First-principles data

r2SCAN run on SrGeTeO6 in P312, (11-22) surface finished: E_surf = 1.0 J m-2
r2SCAN run on Sr5Ge2N6(11-2) in C2/c, #15 finished: E_surf = 0.8 J m-2
r2SCAN run on zincblende zinc oxide finished: magnetic moment = 0.0 μB per atom [expt.: ZnO (P63mc): saturation moment per atom = 0.0045 μB (298 K, defect-induced, 480 nm sputtered oxygen-tuned film; thicker films diamagnetic, SQUID magnetometry)]
r2SCAN run on chalcopyrite CaGeN2 finished: formation energy from the elements = -0.8 eV atom⁻¹
r2SCAN run on strontium pyroniobate in Cmc2_1, #36, neutral Nb vacancy finished: vacancy-induced change in total magnetic moment = 1 μ_B
r2SCAN run on Lu2MoO6 (lutetium molybdenum oxide) in C2/c, #15 finished: shear modulus G = 58 GPa, E-modulus = 152 GPa
an optimally tuned hybrid (PBE-based) run on AgHg2AlTe4 (silver mercury aluminum telluride) in I-42m, #121 finished: short-range HFX fraction α_SR (tuned) = 30.7 %, second central moment of the Wannier function used in the tuning procedure = 4.24 Å²
r2SCAN+rVV10 run on SnCdCuAgSe4(112) in I-4, #82 finished: E_surf = 0.6 J m-2
r2SCAN run on La3BeSi3 in Imm2, (001) surface finished: E_surf = 0.6 J m-2
r2SCAN run on La2O (lanthanum oxide) in P4/mmm, #123, (001)-oriented surface finished: E_surf = 0.8 J m-2
r2SCAN+U run on NiAu2GeO4 in P2/m finished: site magnetic moment (max.) = 1.68 μ_B, saturation magnetisation μ_0M_s = 0.00 T, energy of the lowest non-ferromagnetic order relative to the ferromagnetic state = -5 meV per magnetic atom
r2SCAN0 run on CaCF6 in Fm-3m, #225, no spin finished: computed lowest direct bandgap = 9.93 eV, density ρ = 2.59 g/cm³